C2P2O6Te2 (C2/c), at 6 GPa by DFT-LDA => density of states within about 0.4 eV of the Fermi energy 0.157 states/eV per atom
Cu3K2P2Rb (R-3m) by HSE06 hybrid DFT => V/N 24 Å³/atom
Al2Cu4In2S6SeTe (P1), P = 1 GPa by DFT (PBEsol) => electron effective mass 0.13 m0
Ge6PbSi5 (P3m1) by PET-OMat-S (machine-learned potential) => V/N 23 Å³/atom